First-principles data

r2SCAN gives the Ba-Rh-Ir-Zn compound BaRhIrZn [R3m, no. 160] an atomic volume of 23 Å3/atom.

r2SCAN predicts that La4Ag2O (lanthanum silver oxide) [I4/mmm, no. 139] has an atomic volume of 28 Å3/atom.

r2SCAN gives Y5Fe2B6 (yttrium iron boride) [R-3m, no. 166] an atomic volume of 16 Å3/atom.

r2SCAN gives BaCaF5 (barium calcium fluoride) [Pmmm, no. 47] an atomic volume of 15 Å3/atom.

r2SCAN gives NbCoGe [Pnma] an atomic volume of 14 Å3/atom.

r2SCAN+rVV10 predicts that BaZr4S8 (barium zirconium sulfide) [R-3m, no. 166] has an atomic volume of 27 Å3/atom.

r2SCAN predicts that Hf2Ti4Sn3C3 [C2/c] has an atomic volume of 16 Å3/atom.

r2SCAN+rVV10 gives CeCdCl6 (cerium cadmium chloride) [C2/m, no. 12] an atomic volume of 28 Å3/atom.

r2SCAN predicts that CaZnIrO5 (calcium zinc iridium oxide) [C2/c, no. 15] has an atomic volume of 12 Å3/atom.

r2SCAN gives the Ba-Pt-Zn-Ga compound Ba2PtZn3Ga4 [P-4m2, no. 115] an atomic volume of 22 Å3/atom.

r2SCAN+rVV10 gives KLuBeSe3 (potassium lutetium beryllium selenide) [Cmcm, no. 63] an atomic volume of 25 Å3/atom.

r2SCAN gives the Y-Sc-Mg compound YScMg14 [P4/mmm, no. 123] an atomic volume of 23 Å3/atom.

r2SCAN+U predicts that ZnNiP2O7 [P-1, no. 2] has an atomic volume of 11 Å3/atom.

r2SCAN+U+rVV10 gives Cs2CrBr2Cl4 [Fmmm, no. 69] an atomic volume of 29 Å3/atom.

r2SCAN gives CsBa(CO3)F [P-6m2] an atomic volume of 20 Å3/atom.

r2SCAN gives the Cu-Ga-Al compound CuGaAl [F-43m, no. 216] an atomic volume of 16 Å3/atom.